Simulation summary

Formula & Symmetry & Case & Functional & Result \\
\hline
Cd2ZnSSe2 & P3m1 & Al substituting for Zn, 1 in 4 & PET-OMAD-S (machine-learned potential) & energy of substitution 0.0 eV \\
Ag3Cs3P2 & R-3m, rhombohedral & - & PBEsol & computed width of the largest electronic gap close to EF 1.427 eV; computed electronic gap between occupied and empty levels 1.427 eV \\
Fe2V5Nb & I4/mmm, tetragonal & - & PBEsol & DOS within ~0.4 eV of EF 0.851 states/eV per atom; formation energy referenced to the P4/mmm phases of Nb3Fe and V3Fe 57.35 meV atom⁻¹ \\
CoPd2 & C2/m & - & r2SCAN & unit cell dimension a 10.23 Å; lattice parameter b 2.730 Å; unit-cell parameter c 6.215 Å; volumetric mass density 10.86 g/cm³; average nearest-neighbour interatomic distance 2.524 Å; ∠(a, c) of the conventional cell 106.6 ° \\